compound & case & theory & shortest bond from adsorbate Mo to surface Zn [Å] & shortest bond from adsorbate F to surface Zn [Å] & shortest bond from adsorbate O to surface Zn [Å] & longest Mo-F bond length within the adsorbate [Å] & longest Mo-O bond length within the adsorbate [Å] \\
\hline
MoO2F2 adsorbed on Mo(110) precovered with 14.3 Zn per nm² & 1.12 nm² cell & rev-vdW-DF2 & 2.71 & 2.06 & 2.02 & 2.06 & 1.77 \\